First-principles data

At the r2SCAN meta-GGA level, the (101) TiNbGe surface (P4/nmm) (thickness t = 9.7 Å) shows a density of electronic states g(E) within roughly 0.2 eV on either side of the Fermi level of 0.903 states/eV per atom. According to HSE06 hybrid DFT, the (100) surface of La3AuAg3 (Imm2) (9.3 Å film) has a density of electronic states g(E) within roughly 0.2 eV on either side of the Fermi level of 0.603 states/eV per atom. According to DFT-LDA, the (10-11) Pd<sub>2</sub>AuBi<sub>4</sub> surface (R-3m) (thickness t = 3.9 Å) has a density of electronic states g(E) within roughly 0.2 eV on either side of the Fermi level of 0.183 states/eV per atom. At the HSE06 hybrid DFT level, Ru<sub>2</sub>Ni<sub>2</sub>Cu<sub>3</sub> (R3m) shows a density of electronic states g(E) within roughly 0.2 eV on either side of the Fermi level of 0.536 states/eV per atom. At the AM05 level, the (100) WRu<sub>3</sub> surface (I4/mmm) (thickness t = 7.6 Å) shows a density of electronic states g(E) within roughly 0.2 eV on either side of the Fermi level of 1.093 states/eV per atom. At the HSE06 hybrid DFT level, the (110) Fe<sub>2</sub>GeSi surface (P4/mmm) (thickness t = 7.9 Å) shows a density of electronic states g(E) within roughly 0.2 eV on either side of the Fermi level of 0.309 states/eV per atom. At the HSE03 level, CoPt<sub>2</sub> (I4/mmm) shows a density of electronic states g(E) within roughly 0.2 eV on either side of the Fermi level of 0.349 states/eV per atom, a degree of spin polarisation around E<sub>F</sub> of -11.26 % and a maximum local spin moment of 2.396 μB. At the r2SCAN meta-GGA level, the (110) surface of La2PdAl2 (C2/m) (8.4 Å film) shows a density of electronic states g(E) within roughly 0.2 eV on either side of the Fermi level of 0.750 states/eV per atom. At the DFT (PBEsol) level, the (001) surface of Mg8In3 (C2/m) (11.1 Å film) shows a density of electronic states g(E) within roughly 0.2 eV on either side of the Fermi level of 0.519 states/eV per atom. According to r2SCAN-L, the (11-20) Ni<sub>2</sub>AuInSb surface (P3m1) (thickness t = 8.5 Å) has a density of electronic states g(E) within roughly 0.2 eV on either side of the Fermi level of 0.552 states/eV per atom. At the rev-vdW-DF2 level, the (11-20) Sc<sub>2</sub>InS surface (R3m) (thickness t = 8.8 Å) shows a density of electronic states g(E) within roughly 0.2 eV on either side of the Fermi level of 0.801 states/eV per atom. At the BEEF-vdW level, the (110) surface of Pd8In (I4/mmm) (5.9 Å film) shows a density of electronic states g(E) within roughly 0.2 eV on either side of the Fermi level of 1.307 states/eV per atom. At the r2SCAN+SOC level, the (010) surface of Ti3Pt2PdZn2Al (Amm2) (6.4 Å film) shows a density of electronic states g(E) within roughly 0.2 eV on either side of the Fermi level of 0.977 states/eV per atom. At the DFT (PBEsol) level, a (110)-oriented slab of ZrNi<sub>2</sub>Ga (thickness ~8 Å, In replacing the outermost Ga atoms) shows a density of electronic states g(E) within roughly 0.2 eV on either side of the Fermi level of 0.662 states/eV per atom. At the DFT (PBEsol) level, the (10-10) surface of Ba2PtCuZn6 (R-3m) (7.6 Å film) shows a density of electronic states g(E) within roughly 0.2 eV on either side of the Fermi level of 0.569 states/eV per atom. At the r2SCAN+SOC level, the (100) LaPt<sub>2</sub>Ge surface (Pnma) (thickness t = 3.8 Å) (remark: doubtful) shows a density of electronic states g(E) within roughly 0.2 eV on either side of the Fermi level of 0.559 states/eV per atom.